Computed values

Compound; Case; Functional; Remark; Resonance frequency for phonon scattering [THz]
4H-SiC; arsenic-for-carbon substitution (As(C)), 4H polytype, hexagonal (h) C site, charge +1; HSE06 (partly with r²SCAN force constants) + T-matrix; "not checked against measurements; the defect's scattering is probably a little low; a weak resonance can come from the cell's size"; 5.4